Simulation summary

r²SCAN gives CaMg$_{2}$PBi (P3m1) a directional harmonic mean hole mass ⟨1/m$_{h}$*⟩⁻¹ of 0.247 m_0.

r²SCAN predicts that the (001) surface of La5Pt2 (C2/c) (3.6 Å film) has a density of states N(E) averaged over approximately E$_{F}$ ± 0.2 eV of 1.552 states/eV per atom.

PBEsol predicts that BaCaAu2As2 (P-3m1) has a bulk modulus K of 65 GPa.

SevenNet-l3i5 (machine-learned potential) gives S at the Se position ($\mathrm{S_{Se}}$) in Sr$_{3}$SeTe$_{2}$ (C2/m) (substitution level 1/5) a substitution energy E$_{sub}$ of -0.03 eV.